According to r2SCAN+rVV10, Bi₂Te (P3̄m1) has a phonon band centre of 77 1/cm, a Debye temperature from the first moment of the phonon density of states of 148 K, a largest frequency gap in the phonon band structure of 0 1/cm, an E_ZPE of 14.3 meV atom⁻¹ and a gravimetric heat capacity at constant volume (298 K) of 0.135 kJ/(kg K).

According to PBEsol+SOC, Hf₂Ni (I4/mcm) has an a-axis plasma energy of 1.5 eV and an ωp (E ∥ c) of 1.8 eV.